DFT results

Compound, Theory, Remark, Result
WO3 (001) covered by Si (100), r²SCAN+rVV10, -, work of separation per unit area 1.57 J/m^2; shortest distance across the interface 1.66 Å; interface dipole (ID) -1.05 eV
Cs2S3 (110) covered by Al (100), r²SCAN+rVV10, this method failed a lab check: work of separation, work of separation per unit area 0.572 J/m^2
Ca(111) on VC(001) (rock salt structure), r²SCAN+rVV10, -, interface separation energy 1.89 J/m^2; metal–substrate work of adhesion W_a (not exceeding 2σ_metal) 1.12 J/m^2; contact angle 0 degrees; interfacial distance 2.27 Å
hexagonal Co (0001) covered by bcc W (111), r²SCAN+rVV10, -, work of separation per unit area 4.35 J/m^2; shortest distance across the interface 2.46 Å; Φ(W) − Φ(Co) -0.764 eV
"InSe (0001) [P-6m2] covered by InP (111)A, fit 2", r²SCAN+rVV10, -, work of separation per unit area 0.385 J/m^2; shortest distance across the interface 3.09 Å; interface dipole (ID) -0.169 eV
rhombohedral Ga2O3 (0001) covered by TaO2 (100), r²SCAN+rVV10, this method failed a lab check: work of separation, work of separation per unit area 0.702 J/m^2
Ca3Ti2O7 (110) covered by ZnSiN2 (010), r²SCAN+rVV10, -, work of separation per unit area 2.25 J/m^2; shortest distance across the interface 1.64 Å; interface dipole (ID) 1.66 eV
Pnnm InS(100) on Fd-3m Si(110), r²SCAN+rVV10, -, work of separation per unit area 1.21 J/m^2; shortest distance across the interface 2.17 Å; interface dipole (ID) 0.463 eV